S added to a regular C-C bond near the SiO$_2$/4H-SiC polar-face interface (model 4), depth 1.1 Å in the 4H-SiC, SiO$_2$ on Si-face (0001), interface 1 | HISS (remark: one site in one model; not checked against measurements) | binding energy of S relative to a free S atom (positive if bound), charge state -1 before and after binding: 1.43 eV | binding energy of S relative to a free S atom (positive if bound), charge state -2 before and after binding: 1.58 eV